{"compound": "Cd4S4SeZn", "space_group": "Cm, #8", "system": "neutral Se antisite on the Cd site (site 3 of 4), 30-atom cell", "method": "DFT (r2SCAN)", "mean outward relaxation of the nearest neighbours around the defect [Å]": 0.055, "maximum atomic displacement in the host lattice [Å]": 0.176}
{"compound": "ordered In0.625Al0.375As", "space_group": "R3m, #160", "system": "Si replacing Al (site 1 of 3), 1 in 9", "method": "DFT (r2SCAN)", "remark": "doubtful", "total spin moment per cell [μB]": 0.375, "largest local magnetic moment (spin contribution) [μB]": 0.074}